Computed values

* GdBiO<sub>3</sub> [Pnma]: DFT-r2SCAN largest altermagnetic splitting 0.06 eV, mean altermagnetic splitting 0.007 eV, lead of the best altermagnetic order over the best other 0.1 meV per magnetic atom
* Nb<sub>2</sub>MoO<sub>8</sub> [P1]: DFT-HSE06 computed least direct gap 3.98 eV, computed band gap with spin-orbit coupling 3.47 eV, density 4.427 g/cm³, energy above competing phases 10 meV/atom
* AgMg<sub>2</sub>F<sub>5</sub> [Cmcm]: derived from DFT (r2SCAN) band gap of the r2SCAN run from which G0W0 starts 2.82 eV
* Mn<sub>5</sub>RhAs<sub>3</sub> [Amm2]: DFT-r2SCAN density 7.17 g/cm³, energy above competing phases 19 meV/atom, cohesive energy 3.78 eV/atom, states at Fermi level 0.17 per eV per atom
* AgInTeSe [Cc], (11-1) slab: r2SCAN+rVV10 surface energy 0.42 J/m2
* GeSiON<sub>2</sub> [Cm]: DFT-r2SCAN bulk modulus 118 GPa
* GeV<sub>3</sub>O<sub>9</sub> [P-1]: r2SCAN+U shear modulus 33 GPa, Young's modulus 76 GPa
* wurtzite ZnSe [P63mc]: AFQMC on cohesion (with the RPA's size correction) cohesive energy by AFQMC 2.87 eV per atom, share of the cohesive energy that comes from correlation 39 %; vs observed: ZnSe (F-43m): cohesive energy 2.58 eV per atom (printed per chemical bond, four bonds per atom pair)
* MnCu5 [C2/m], double counting: following, bands: pbesol, kelvin: 600: PBEsol+DMFT at 600 K, paramagnetic paramagnet's gap by DMFT 0.0 eV, paramagnet's largest lasting local moment along one axis by DMFT 4.30 μB, largest instantaneous local moment along one axis by DMFT 4.41 μB
* ScRu2Si2 [I4/mmm], (001) surface: DFT-r2SCAN work function 3.09 eV
* Gd2Co2Al [Immm]: DFT-r2SCAN bulk modulus 79 GPa
* pyrite-type ZnSe<sub>2</sub>: r2SCAN+rVV10 shear modulus 33 GPa, Young's modulus 86 GPa
* RhPt<sub>3</sub> [I4/mmm], (112) slab: DFT-r2SCAN work function 5.52 eV
* Sc<sub>2</sub>NiSi [P2<sub>1</sub>/m]: DFT-r2SCAN density 4.19 g/cm³, energy above competing phases 33 meV/atom, cohesive energy 5.05 eV/atom, states at Fermi level 0.19 per eV per atom
* AgIn<sub>3</sub>As<sub>2</sub>Se<sub>2</sub> [P-4m2]: the RPA on the volume (on r2SCAN's orbitals) volume by the RPA 28.02 Å³ per atom
* MgZnSe2 [I-42d]: DFT-r2SCAN shear modulus 22 GPa, Young's modulus 59 GPa